Formula  Case  Functional  Remark  Result
CHNH adsorbed on θ-CuAl2(101) (Al/Cu-terminated)  -  r2SCAN+rVV10//rev-vdW-DF2  the same calculation in rev-vdW-DF2 missed its lab check  E_form (ref. CH4(g), NH3(g), H2(g)) 1.48 eV
CHC(O)CHC(CH)O adsorbed on Ir(100)  -  optB88-vdW//rev-vdW-DF2  the same calculation in rev-vdW-DF2 missed its lab check  E_form (ref. CH4(g), H2O(g), H2(g)) 4.97 eV
CF adsorbed on Ru(0001) precovered with 3.9 CN per nm²  1.02 nm² cell  optB88-vdW//rev-vdW-DF2  the same calculation in rev-vdW-DF2 missed its lab check on clean surfaces  E_form (ref. CH4(g), HF(g), H2(g)) 1.34 eV; ΔΔE_ads vs. clean surface (positive = weaker binding) 0.28 eV
CH3CCH3 adsorbed on the Al-terminated NiAl(100) surface  -  RPBE//rev-vdW-DF2  the same calculation in rev-vdW-DF2 missed its lab check  reaction energy of formation from gaseous CH4 and gaseous H2 2.47 eV
Ga-site vacancy near the interface of Al2O3 on GaAs(001) terminated by Ga  0.8 Å into the GaAs from interface 1, the upper cation-terminated (001) face of GaAs against Al2O3, at a site bonded to 2 As + 2 O, Fermi level at the VBM of GaAs, against α-Ga  HSE06 hybrid DFT  one site in one model; a hybrid's energy for a metal is a doubtful reference; not checked against measurements  defect formation energy in charge state 0 3.64 eV; defect formation energy in charge state -1 3.55 eV; defect formation energy in charge state -2 4.78 eV; defect formation energy in charge state -3 6.06 eV
CH3N(CH3)CH2C(CH2)O adsorbed on Ni/Si-terminated NiSi(010) (axes b < a < c)  -  rev-vdW-DF2  this method missed its lab check  E_f (vs. CH4(g), H2O(g), NH3(g), H2(g)) 3.46 eV
In on Al's site near the interface of Al2O3 on As-terminated In0.5Ga0.5As(001)  5.1 Å into the amorphous Al2O3 from interface 1, the upper As-terminated (001) face of In0.5Ga0.5As against Al2O3, at a site bonded to 5 O, Fermi level at the VBM of In0.5Ga0.5As, against tetragonal In and fcc Al  r2SCAN meta-GGA  one site in one model; not converged with the cell's size; not checked against measurements  defect formation energy in charge state 0 4.11 eV
Rh(cyclo[CH2CH2CHCHCH2CHCHCH]) adsorbed on Rh(100)  -  r2SCAN+rVV10//rev-vdW-DF2  the same calculation in rev-vdW-DF2 missed its lab check  formation energy w.r.t. Rh(s) + CH4(g) + H2(g) 7.46 eV
interstitial O2 molecule in amorphous In-Ga-Zn oxide (In:Ga:Zn = 1:1:2)  at a site beside a void where it rests at charge 0 as a triplet O2 molecule, with O bonded to Zn at 2.38 Å, Zn at 2.41 Å, and O bonded to no metal, Fermi level at the conduction band minimum, against O2 gas  r2SCAN meta-GGA  a learned potential made the glass; not checked against measurements, and a related check on crystals missed; without dispersion; one site in one model  formation energy in charge state 0 1.24 eV; formation energy in charge state -1 0.90 eV; formation energy in charge state -2 0.39 eV
Ni(tmeda) adsorbed on Al-terminated Ni2Al3(10-11)  tmeda: tetramethylethylenediamine  r2SCAN+rVV10//rev-vdW-DF2  the same calculation in rev-vdW-DF2 missed its lab check  formation energy taking Ni(s), CH4(g), NH3(g) and H2(g) as the reference states 4.54 eV
interstitial H near the interface of amorphous ZrO2 on amorphous Al2O3  5.8 Å into the amorphous ZrO2 from interface 2, bonded to 1 O at charge +1, bonded to 2 Zr at charge -1, Fermi level at the VBM of amorphous ZrO2, against H2 molecules  HISS  one site in one model; its depth differs with its charge; not checked against measurements  defect formation energy in charge state +1 -4.31 eV
adsorbed AlH(CH3) on CoAl(110) (mixed Al/Co termination, CO precoverage 6.6 nm⁻²)  A = 0.91 nm²  rev-vdW-DF2  this method missed its lab check on clean surfaces  E_form (ref. Al(s), CH4(g)) -1.02 eV; ΔΔE_ads vs. clean surface (positive = weaker binding) 0.53 eV
O vacancy near the interface of SiO2 on Si0.75Ge0.25(110) at the in-plane lattice constant of Si  site with bonds to 2 Si in the amorphous SiO2 layer, 0.3 Å from interface 1, EF at the top of the Si0.75Ge0.25 valence band, with respect to O2 molecules  HSE06 hybrid DFT  one site in one model; not checked against measurements  defect formation energy in charge state 0 4.42 eV
interstitial O near the a-Hf0.5Zr0.5O2/a-SiO2 interface  4.0 Å into the amorphous Hf0.5Zr0.5O2 from interface 1, bonded to 3 Hf + 1 O at charge +2, bonded to 1 Hf + 1 Si at charge -2, Fermi level at the VBM of amorphous Hf0.5Zr0.5O2, against O2 molecules  HISS  one site in one model; includes a wider rearrangement of the stack; not converged with the cell's size; its depth differs with its charge; not checked against measurements  defect formation energy in charge state -1 3.73 eV; defect formation energy in charge state -2 5.04 eV
an N vacancy near the interface of Si3N4 on GaN(1-100)  0.5 Å into the GaN from interface 2, at a site bonded to 3 Ga + 1 Si, Fermi level at the VBM of GaN, against N2 molecules  HSE06 hybrid DFT  one site in one model; includes a wider rearrangement of the stack; not converged with the cell's size; not checked against measurements  defect formation energy in charge state +3 -0.89 eV; defect formation energy in charge state +2 0.86 eV
O(ads) on Mo(110) precovered with acac (C5H7O2) at 2.3 ligands/nm²  1.75 nm² cell, acac: acetylacetonate  rev-vdW-DF2  this method missed its lab check on clean surfaces; the layer has a lower arrangement that the search missed  reaction energy of formation from gaseous H2O and gaseous H2 -1.80 eV
V_O near the SiO2/4H-SiC(1-100) interface  2.0 Å into the amorphous SiO2 from interface 1, at a site bonded to 2 Si, Fermi level at the VBM of 4H-SiC, against O2 molecules  r2SCAN meta-GGA  one site in one model; a nearby site is lower; a lower state of another sort isn't counted; not checked against measurements  defect formation energy in charge state 0 5.32 eV; defect formation energy in charge state -2 12.06 eV
interstitial H near the interface of Al2O3 on 4H-SiC(0001)  4.6 Å into the amorphous Al2O3 from interface 2, the C face, (000-1), of 4H-SiC against Al2O3, bonded to 1 O at charge +1, bonded to 1 O at charge -1, Fermi level at the VBM of 4H-SiC, against H2 molecules  HISS  one site in one model; includes a wider rearrangement of the stack; involves a charge that breaks a bond of the interface's own; the H stays a proton, with its electrons on the stack's own atoms; its depth differs with its charge; not checked against measurements  defect formation energy in charge state -1 1.10 eV
interstitial O near the a-HfO2/a-InGaZnO4 interface  1.6 Å into the amorphous InGaZnO4 from interface 1, bonded to 1 In + 1 O + 1 Zn at charge 0, bonded to 1 Hf + 1 In + 1 Zn at charge -2, Fermi level at the VBM of amorphous InGaZnO4, against O2 molecules  HISS  one site in one model; not checked against measurements  defect formation energy in charge state 0 0.66 eV; defect formation energy in charge state -1 3.43 eV
zinc on the aluminum site near the interface of a-Al2O3 on a-In3GaZn2O8  0.3 Å into the amorphous Al2O3 from interface 1, at a site bonded to 4 O, Fermi level at the VBM of amorphous In3GaZn2O8, against hcp Zn and fcc Al  HSE06 hybrid DFT  one site in one model; a hybrid's energy for a metal is a doubtful reference; not checked against measurements  defect formation energy in charge state +1 5.39 eV; defect formation energy in charge state 0 5.77 eV; defect formation energy in charge state -1 6.77 eV
vacant O site near the interface of orthorhombic-phase HfO2(100) on amorphous SiO2  0.3 Å into the orthorhombic HfO2 from interface 2, at a site bonded to 2 Hf + 1 Si, Fermi level at the VBM of orthorhombic HfO2, against O2 molecules  HSE06 hybrid DFT  one site in one model; not checked against measurements  defect formation energy in charge state 0 5.58 eV; defect formation energy in charge state -1 10.78 eV; defect formation energy in charge state -2 16.32 eV
O vacancy in the interface region of SiO2 on Si(001), model 3  0.4 Å inside amorphous SiO2 from interface 1, site with 2 bonds to Si, EF set at EV of Si, exchange with O2 molecules  r2SCAN meta-GGA  one site in one model; not checked against measurements  defect formation energy in charge state +2 7.75 eV; defect formation energy in charge state +1 7.75 eV; defect formation energy in charge state 0 5.07 eV
CHC(O)O/Pt(111) adsorption system  -  RPBE//rev-vdW-DF2  the same calculation in rev-vdW-DF2 missed its lab check  E_form (ref. CH4(g), H2O(g), H2(g)) 4.54 eV
near-interface Ga vacancy, SiO2 on the polar faces of Al0.25Ga0.75N  5.8 Å into the Al0.25Ga0.75N from interface 1, the metal face, (0001), of Al0.25Ga0.75N against SiO2, at a site bonded to 4 N, Fermi level at the VBM of Al0.25Ga0.75N, against α-Ga  HSE06 hybrid DFT  one site in one model; the defect moves or rebonds away from this site; includes a wider rearrangement of the stack; not converged with the cell's size; an unsure charge correction; a hybrid's energy for a metal is a doubtful reference; not checked against measurements  defect formation energy in charge state +3 4.79 eV